When Cl on As's site in In3AlAs4 (space group P-43m) (an ordered alloy, with the pure elements as reservoirs) is calculated with r2SCAN+rVV10 with HSE06 band edges (remark: not checked against measurements), the formation energy with Fermi level in mid gap is -0.39 eV and the most stable charge with Fermi level in mid gap is 2 e. We ran HSE06 hybrid DFT on bromine replacing oxygen (Br(O)) in alpha-niobium(IV) oxide (occupying 16f with 3 Nb neighbours averaging 2.04 Å, pure elements as chemical-potential references) (remark: a lower state may be missing; not checked against measurements) and found that its formation energy with Fermi level in mid gap is 5.49 eV, its most stable charge with Fermi level in mid gap is 1 e, its formation energy with Fermi level at valence band top (charge +1) is 4.74 eV and its formation energy with Fermi level at valence band top (charge 0) is 5.79 eV. When interstitial sodium (Na(i)) in hexagonal lanthanum(III) oxide (space group P-3m1, No. 164) (using elemental reference phases for the atomic chemical potentials) is calculated with r2SCAN with HSE06 band edges (remark: a lower state may be missing; not checked against measurements), the formation energy with Fermi level in mid gap is 0.58 eV and the most stable charge with Fermi level in mid gap is 1 e. We ran r2SCAN with HSE06 band edges on yttrium replacing silicon (Y(Si)) in low quartz (silicon dioxide) (using elemental reference phases for the atomic chemical potentials) (remark: not converged with the cell's size; not checked against measurements) and found that its formation energy with Fermi level in mid gap is 0.88 eV and its most stable charge with Fermi level in mid gap is -1 e. When interstitial ruthenium (Ru(i)) in HfSiO4 (hafnium orthosilicate) (space group I4_1/amd, No. 141) (using elemental reference phases for the atomic chemical potentials) is calculated with r2SCAN with HSE06 band edges (remark: a lower state may be missing; not checked against measurements), the formation energy with Fermi level in mid gap is 5.99 eV and the most stable charge with Fermi level in mid gap is 2 e. When gallium replacing yttrium (Ga(Y)) in rhombohedral yttrium oxide fluoride (using elemental reference phases for the atomic chemical potentials) is calculated with rev-vdW-DF2 with HSE06 band edges (remark: not checked against measurements), the formation energy with Fermi level in mid gap is 5.74 eV and the most stable charge with Fermi level in mid gap is 0.00 e. We ran rev-vdW-DF2 with HSE06 band edges on interstitial hydrogen (H(i)) in t-zirconium oxide (using elemental reference phases for the atomic chemical potentials) (remark: not checked against measurements) and found that its formation energy with Fermi level in mid gap is 0.60 eV and its most stable charge with Fermi level in mid gap is 1 e. When interstitial chlorine (Cl(i)) in c-boron monoarsenide (using elemental reference phases for the atomic chemical potentials) is calculated with rev-vdW-DF2 with HSE06 band edges (remark: a lower state may be missing; not checked against measurements), the formation energy with Fermi level in mid gap is 5.95 eV and the most stable charge with Fermi level in mid gap is 0.00 e. When hydrogen replacing oxygen (H(O)) in anatase titania (space group I4_1/amd, No. 141) (using elemental reference phases for the atomic chemical potentials) is calculated with rev-vdW-DF2 with HSE06 band edges (remark: not checked against measurements), the formation energy with Fermi level in mid gap is 2.63 eV and the most stable charge with Fermi level in mid gap is 1 e. We ran r2SCAN with HSE06 band edges on molybdenum replacing aluminum (Mo(Al)) in CuAu-I GaAlAs2 (atomically ordered alloy, growth limit most favourable to defect formation, molybdenum and aluminum chemical potentials of -0.36 and -0.99 eV, respectively, measured from the elements) (remark: not checked against measurements) and found that its formation energy with Fermi level in mid gap is 2.35 eV. We ran HSE06 hybrid DFT on interstitial argon (Ar(i)) in ferroelectric lithium metatantalate (space group R3c, No. 161) (using elemental reference phases for the atomic chemical potentials) (remark: a lower state may be missing; the guest may have taken a host atom's site; not checked against measurements) and found that its formation energy with Fermi level in mid gap is 4.98 eV, its most stable charge with Fermi level in mid gap is 0.00 e, its formation energy with Fermi level at valence band top (charge +4) is -1.36 eV, its formation energy with Fermi level at valence band top (charge +3) is -0.09 eV, its formation energy with Fermi level at valence band top (charge +2) is 1.39 eV and its formation energy with Fermi level at valence band top (charge 0) is 4.98 eV. We ran HSE06 hybrid DFT on phosphorus replacing indium (P(In)) in wurtzite indium(III) nitride (using elemental reference phases for the atomic chemical potentials) (remark: an unsure finite-size correction; not checked against measurements) and found that its formation energy with Fermi level in mid gap is -2.85 eV, its most stable charge with Fermi level in mid gap is 2 e and its formation energy with Fermi level at valence band top (charge +2) is -3.52 eV. We ran rev-vdW-DF2 with HSE06 band edges on phosphorus replacing molybdenum (P(Mo)) in 2H-molybdenum(IV) sulfide (space group P6_3/mmc, No. 194) (using elemental reference phases for the atomic chemical potentials) (remark: not checked against measurements) and found that its formation energy with Fermi level in mid gap is 4.71 eV and its most stable charge with Fermi level in mid gap is -1 e. When erbium replacing hafnium (Er(Hf)) in tetragonal hafnium dioxide (using elemental reference phases for the atomic chemical potentials) is calculated with HSE06 hybrid DFT (remark: a hybrid suits this metal reservoir poorly; the guest's 4f shell is frozen; not checked against measurements), the formation energy with Fermi level in mid gap is 0.50 eV, the most stable charge with Fermi level in mid gap is -1 e and the formation energy with Fermi level at valence band top (charge -1) is 3.66 eV. When aluminum replacing germanium (Al(Ge)) in alpha-germanium monoselenide (space group Pnma, No. 62) (using elemental reference phases for the atomic chemical potentials) is calculated with rev-vdW-DF2 with HSE06 band edges (remark: not checked against measurements), the formation energy with Fermi level in mid gap is -0.12 eV and the most stable charge with Fermi level in mid gap is -1 e. We ran rev-vdW-DF2 with HSE06 band edges on silicon replacing yttrium (Si(Y)) in cubic yttrium(III) oxide (space group Ia-3, No. 206) (substitutional on Wyckoff site 24d with 6 oxygen atoms around it at a mean 2.28 Å, each species in equilibrium with its pure element) (remark: not checked against measurements) and found that its formation energy with Fermi level in mid gap is 3.56 eV and its most stable charge with Fermi level in mid gap is 1 e. When interstitial argon (Ar(i)) in B-tantalum(V) oxide (using elemental reference phases for the atomic chemical potentials) is calculated with r2SCAN with HSE06 band edges (remark: a lower state may be missing; not checked against measurements), the formation energy with Fermi level in mid gap is 4.93 eV and the most stable charge with Fermi level in mid gap is 0.00 e. When fluorine replacing arsenic (F(As)) in zinc-blende aluminium arsenide (using elemental reference phases for the atomic chemical potentials) is calculated with rev-vdW-DF2 with HSE06 band edges (remark: not checked against measurements), the formation energy with Fermi level in mid gap is -1.45 eV and the most stable charge with Fermi level in mid gap is 0.00 e. We ran rev-vdW-DF2 with HSE06 band edges on zinc replacing lead (Zn(Pb)) in Pb2ZrTiO6 (lead zirconate titanate 50/50) (space group R3m, No. 160) (site 3a, first shell 9 × O at 2.77 Å on average, μ_i = μ_i(elemental)) (remark: not checked against measurements) and found that its formation energy with Fermi level in mid gap is 0.90 eV and its most stable charge with Fermi level in mid gap is 0.00 e. We ran r2SCAN with HSE06 band edges on carbon replacing zirconium (C(Zr)) in HfZrO4 (hafnium zirconate) (space group Cmmm, No. 65) (using elemental reference phases for the atomic chemical potentials) (remark: not checked against measurements) and found that its formation energy with Fermi level in mid gap is 9.68 eV and its most stable charge with Fermi level in mid gap is 0.00 e. We ran rev-vdW-DF2 with HSE06 band edges on niobium replacing silicon (Nb(Si)) in 4H-carborundum (space group P6_3mc, No. 186) (site 2a, first shell 4 × C at 1.88 Å on average, μ_i = μ_i(elemental)) (remark: not checked against measurements) and found that its formation energy with Fermi level in mid gap is 2.86 eV and its most stable charge with Fermi level in mid gap is 1 e. When interstitial iron (Fe(i)) in As1 Ge1 Se1 (space group Pnna, No. 52) (using elemental reference phases for the atomic chemical potentials) is calculated with r2SCAN+rVV10 with HSE06 band edges (remark: a lower state may be missing; not checked against measurements), the formation energy with Fermi level in mid gap is 1.29 eV and the most stable charge with Fermi level in mid gap is 1 e. When interstitial boron (B(i)) in zinc-blende indium(III) antimonide (using elemental reference phases for the atomic chemical potentials) is calculated with HSE06 hybrid DFT (remark: an unsure finite-size correction; a lower state may be missing; not checked against measurements), the formation energy with Fermi level in mid gap is 3.47 eV, the most stable charge with Fermi level in mid gap is 1 e and the formation energy with Fermi level at valence band top (charge +1) is 3.29 eV. When interstitial P in rutile GeO2 (space group P42/mnm) (with the pure elements as reservoirs) is calculated with HSE06 hybrid DFT (remark: a lower state may be missing; an unsure finite-size correction; not checked against measurements), the formation energy with Fermi level in mid gap is 1.48 eV, the most stable charge with Fermi level in mid gap is 5 e and the formation energy with Fermi level at valence band top (charge +5) is -8.04 eV. We ran r2SCAN+rVV10 with HSE06 band edges on interstitial sodium (Na(i)) in monoclinic arsenic(III) selenide (space group P2_1/c, No. 14) (using elemental reference phases for the atomic chemical potentials) (remark: a lower state may be missing; not checked against measurements) and found that its formation energy with Fermi level in mid gap is -1.45 eV and its most stable charge with Fermi level in mid gap is 1 e. When arsenic replacing aluminum (As(Al)) in rhombohedral lanthanum aluminum oxide (space group R-3c, No. 167) (using elemental reference phases for the atomic chemical potentials) is calculated with r2SCAN with HSE06 band edges (remark: not checked against measurements), the formation energy with Fermi level in mid gap is 6.03 eV and the most stable charge with Fermi level in mid gap is 2 e. When Sn on Al's site in YAG (Y3Al5O12) (space group Ia-3d) (on the 16a site with 6 O neighbours at a mean 1.92 Å, with the pure elements as reservoirs) is calculated with HSE06 hybrid DFT (remark: not checked against measurements), the formation energy with Fermi level in mid gap is 4.11 eV, the most stable charge with Fermi level in mid gap is 1 e, the formation energy with Fermi level at valence band top (charge +1) is 0.96 eV and the formation energy with Fermi level at valence band top (charge -1) is 11.84 eV. We ran r2SCAN+rVV10 with HSE06 band edges on zinc replacing molybdenum (Zn(Mo)) in 2H-molybdenum(IV) selenide (space group P6_3/mmc, No. 194) (using elemental reference phases for the atomic chemical potentials) (remark: not checked against measurements) and found that its formation energy with Fermi level in mid gap is 4.07 eV and its most stable charge with Fermi level in mid gap is -1 e. We ran HSE06 hybrid DFT on calcium replacing tungsten (Ca(W)) in 2H-tungsten disulphide (using elemental reference phases for the atomic chemical potentials) (remark: a hybrid suits this metal reservoir poorly; not checked against measurements) and found that its formation energy with Fermi level in mid gap is 2.59 eV, its most stable charge with Fermi level in mid gap is -1 e, its formation energy with Fermi level at valence band top (charge 0) is 3.22 eV, its formation energy with Fermi level at valence band top (charge -1) is 3.38 eV and its formation energy with Fermi level at valence band top (charge -2) is 4.21 eV. When tellurium replacing silicon (Te(Si)) in B20 ruthenium monosilicide (using elemental reference phases for the atomic chemical potentials) is calculated with rev-vdW-DF2 with HSE06 band edges (remark: an unsure finite-size correction; not checked against measurements), the formation energy with Fermi level in mid gap is 3.29 eV and the most stable charge with Fermi level in mid gap is 2 e. We ran r2SCAN with HSE06 band edges on Zr on Sc's site in ScAl7N8 (space group Cm) (an ordered alloy, with the pure elements as reservoirs) (remark: not checked against measurements) and found that its formation energy with Fermi level in mid gap is 0.48 eV and its most stable charge with Fermi level in mid gap is 1 e. When zinc replacing germanium (Zn(Ge)) in cristobalite-like germanium(IV) selenide (space group I-42d, No. 122) (using elemental reference phases for the atomic chemical potentials) is calculated with rev-vdW-DF2 with HSE06 band edges (remark: not checked against measurements), the formation energy with Fermi level in mid gap is 0.54 eV and the most stable charge with Fermi level in mid gap is -2 e.